First-principles data

Task: estimate the hybrid DFT (HSE06) result for the B vacancy next to N on the B site (V_B–N_B) in h-boron nitride (remark: v_B can rearrange into a lower defect).
Answer: association energy for (N_B-V_B) (q = +1) from N_B (q = +1) + V_B (q = 0) (> 0 is attractive) 2.94 eV, association energy for (N_B-V_B) (q = 0) from N_B (q = +1) + V_B (q = -1) (> 0 is attractive) 2.68 eV, association energy for (N_B-V_B) (q = -1) from N_B (q = 0) + V_B (q = -1) (> 0 is attractive) 1.33 eV and association energy for (N_B-V_B) (q = -2) from N_B (q = 0) + V_B (q = -2) (> 0 is attractive) 1.29 eV

Q: What does r2SCAN with HSE06 band edges give for O replacing N (O_N) in CaMg2N2 (calcium magnesium nitride) (P-3m1, no. 164)?
A: The (+/0) donor level above the valence band is 3.24 eV and the (+/0) donor level below the conduction band is 0.02 eV.

Task: estimate the r2SCAN+rVV10 with HSE06 band edges result for Ca replacing In (Ca_In) in ZB indium(III) phosphide (in the growth that favours it most).
Answer: formation energy with the Fermi level at midgap 1.74 eV

Q: What does DFT (r2SCAN) give for the (101) Sr3V2H2O5 surface (Immm, no. 71) (terminated by Sr over O, from the bulk band edges)?
A: The conduction band minimum below the vacuum level is 1.79 eV.

Task: estimate the r2SCAN with HSE06 band edges result for Al replacing Zn (Al_Zn) in LiZn(CO3)(OH) (Pmn2_1, no. 31) (in the growth that favours it most) (remark: further charges may be stable).
Answer: formation energy with the Fermi level at midgap 1.25 eV

Q: What does DFT (r2SCAN) give for the (100) surface plane of magnesium molybdenum silicide (MgMo2Si2) (P4/mbm, no. 127) (terminated by a half-occupied layer of Mg over Si)?
A: The specific surface energy is 2.20 J m⁻².

Task: estimate the DFT (r2SCAN) result for the (001) surface plane of Pd4S (tetrapalladium sulfide) (P-42_1c, no. 114) (terminated by a half-occupied layer of S over 2 Pd).
Answer: directionally averaged tensile surface stress 1.3 N/m

Q: What does DFT (r2SCAN) give for the (110) Mg6Ge2Si surface (Immm, no. 71) (terminated by 3 Mg over Ge2Si, from the bulk band edges)?
A: The conduction band minimum below the vacuum level is 2.79 eV.

Q: What does DFT (r2SCAN) give for the (001) surface plane of Nb6Sn5 intermetallic (Immm, no. 71) (terminated by Nb over Sn)?
A: The work function is 4.19 eV.

Q: What does DFT (r2SCAN) give for N replacing O next to N replacing O (N_O–N_O) in wurtzite zinc(II) oxide (P6_3mc, no. 186) (remark: the host may rearrange around N_O–N_O(+3); the host may rearrange around N_O(+3))?
A: The association energy for (N_O-N_O) (q = +3) from N_O (q = 0) + N_O (q = +3) (> 0 is attractive) is 3.50 eV.

Task: estimate the r2SCAN+rVV10 with HSE06 band edges result for Nb replacing Th (Nb_Th) in ThNI (thorium nitride iodide) (P4/nmm, no. 129).
Answer: (+/0) donor level above the valence band 1.82 eV, (+/0) donor level below the conduction band 1.90 eV, (0/-) acceptor level above the valence band 3.26 eV and (0/-) acceptor level below the conduction band 0.45 eV

Q: What does r2SCAN with HSE06 band edges give for the Ti vacancy (V_Ti) in TiSi2O6 (C2/c, no. 15) (in the growth that favours it most) (remark: further charges may be stable)?
A: The formation energy with the Fermi level at midgap is 6.01 eV.

Task: estimate the DFT (r2SCAN) result for the (001) surface plane of strontium magnesium rhodium oxide (Sr2MgRhO6) (I4/m, no. 87) (terminated by MgRhO4 over Sr2O2, from the bulk band edges).
Answer: VBM depth below vacuum 5.80 eV

Task: estimate the hybrid DFT (HSE06) result for the Hf vacancy next to W replacing Hf (V_Hf–W_Hf) in HfZrO4 (HZO) (Pc, no. 7) (an ordered alloy) (remark: W_Hf–v_Hf can rearrange into a lower defect; a level of W_Hf–v_Hf may be missing).
Answer: metastable (0/-) acceptor level above the valence band 1.81 eV, metastable (0/-) acceptor level below the conduction band 3.77 eV, metastable (-/2-) double acceptor level above the valence band 1.45 eV and metastable (-/2-) double acceptor level below the conduction band 4.14 eV

Q: What does r2SCAN with HSE06 band edges give for Nb replacing Ti (Nb_Ti) in BaTiO3 (BTO) (C222_1, no. 20) (site 4a at 0.03 0 0) (remark: further charges may be stable)?
A: The number of unpaired electrons in the +1 charge state is 0.00 and the number of unpaired electrons in the 0 charge state is 1.

Task: estimate the DFT (r2SCAN) result for the (001) surface of Lu2Ti2O7 (C2/m) (ending in half a plane of O over Ti).
Answer: occupied surface-state energy relative to the VBM 0.94 eV, depth of empty surface states below the conduction band minimum 1.16 eV and directionally averaged tensile surface stress 0.0 N/m

Q: What does r2SCAN with HSE06 band edges give for Cl replacing O (Cl_O) in tialite (aluminium titanate) (site 8f at 0 0.04 0.62)?
A: The number of unpaired electrons in the +1 charge state is 0.00 and the number of unpaired electrons in the 0 charge state is 1.

Q: What does hybrid DFT (HSE06) give for the (010) surface plane of strontium rhodium oxide (SrRh2O4) (Pmmn, no. 59) (terminated by a half-occupied layer of Sr over 2 O, from the bulk band edges)?
A: The conduction band minimum below the vacuum level is -0.79 eV.

Q: What does r2SCAN+rVV10 give for the neutral In vacancy (V_In) in InGeSe3 (P-31m, no. 162) (In-rich) (remark: ends as Se on In's site beside a vacancy of Se)?
A: The ΔEf is 4.18 eV.

Task: estimate the hybrid DFT (HSE06) result for the Se vacancy (V_Se) in CdGaSbSe (R3m, no. 160).
Answer: (2+/0) transition level above the valence band 0.24 eV and (2+/0) transition level below the conduction band 0.73 eV

Q: What does DFT (r2SCAN) give for the (11-1) monoclinic silver orthovanadate surface (terminated by a half-occupied layer of Ag over O)?
A: The shift of the outer Ag atoms toward the vacuum, relative to the slab midplane is -0.28 Å.

Task: estimate the DFT (r2SCAN) result for the N vacancy next to Y replacing Al (V_N–Y_Al) in wurtzite aluminum nitride.
Answer: association energy for (Y_Al-V_N) (q = +3) from Y_Al (q = 0) + V_N (q = +3) (> 0 is attractive) 1.27 eV, association energy for (Y_Al-V_N) (q = +2) from Y_Al (q = 0) + V_N (q = +2) (> 0 is attractive) 1.21 eV, association energy for (Y_Al-V_N) (q = +1) from Y_Al (q = 0) + V_N (q = +1) (> 0 is attractive) 0.88 eV, association energy for (Y_Al-V_N) (q = 0) from Y_Al (q = 0) + V_N (q = 0) (> 0 is attractive) 1.34 eV, association energy for (Y_Al-V_N) (q = -1) from Y_Al (q = 0) + V_N (q = -1) (> 0 is attractive) 1.86 eV and association energy for (Y_Al-V_N) (q = -2) from Y_Al (q = 0) + V_N (q = -2) (> 0 is attractive) 1.87 eV

Task: estimate the DFT (r2SCAN) result for the (001) surface of BaCa2Si3O9 (P-1) (ending in O over 2 O).
Answer: directionally averaged tensile surface stress 0.8 N/m

Q: What does hybrid DFT (HSE06) give for the (001) surface plane of barium nickel sulfide (BaNi2S4) (P2_1/m, no. 11) (terminated by a half-occupied layer of BaS over S, from the bulk band edges)?
A: The VBM depth below vacuum is 5.17 eV.